Computed values

ωB97X-D3(BJ) predicts that the gas-phase reaction Ti(CH3O)I3 + CH3OH → Ti(CH3O)2I2 + HI has a change in entropy from reactants to products at 298 K and 1 bar of -1.6 J/(mol K) and a vibrational zero-point term in ΔrH of -12.7 kJ/mol.

r2SCAN molecular dynamics gives the recoil ejection of H from the surface of initially clean Si(100)-p(2×2) (asymmetric dimers) with 6.8 HF/nm² added (one trajectory with 3.729 eV imparted along the outward normal to H lying 1.88 Å below the uppermost atom and held to the surface by 1 H-Si bond, 1.18 nm² surface cell at 0 K) a height of the H atom above its initial position at 2.13 fs of 0.53 angstrom, a height of the H atom above its initial position at 4.97 fs of 1.05 angstrom, a height of the H atom above its initial position at 9.29 fs of 1.55 angstrom, a height of the H atom above its initial position at 15.43 fs of 2.04 angstrom, a height of the H atom above its initial position at 23.41 fs of 2.51 angstrom and a height of the H atom above its initial position at 33.91 fs of 3.04 angstrom.